First-principles data

1. [In(C2H8N2)3]³⁺ dissolved in water, octahedral, singlet, ligand bound by 6 amine N; ligand, in any protonation state: ethylenediamine: B3LYP-D4/C-PCM with no outer waters In–N(amine) distance 2.296 Å